DFT results

Au3HfRhTi (P4mm), 1:1 superlattice; PET-OMat-S (machine-learned potential); average volume per atom: 17.3 Å³ per atom
AgBa2CuSb2 (P-6m2), 1:1 superlattice; DFT (PBEsol); polycrystalline shear modulus in the Voigt-Reuss-Hill approximation: 28.99 GPa; Young's modulus (Voigt–Reuss–Hill average): 72.32 GPa; Γ-point frequency of the computational cell's topmost phonon branch: 171.0 cm^-1; Voigt-Reuss-Hill Poisson ratio ν_VRH: 0.247; longitudinal sound speed in the polycrystalline material: 3.641 km s⁻¹; shear sound speed (polycrystalline): 2.110 km s⁻¹
NbTa2W3 (R-3m); PET-OMAD-S (machine-learned potential); second-order elastic constant C44: 75.87 GPa; Γ-point frequency of the computational cell's topmost phonon branch: 347.5 cm^-1; Voigt-Reuss-Hill Poisson ratio ν_VRH: 0.340; longitudinal sound speed in the polycrystalline material: 4.656 km s⁻¹; shear sound speed (polycrystalline): 2.295 km s⁻¹; Debye temperature ΘD from the average sound velocity: 296.9 K
Ge2HfNi2V (Pmm2), 2:2 superlattice; DFT (PBEsol); formation energy per atom: -0.48 eV per atom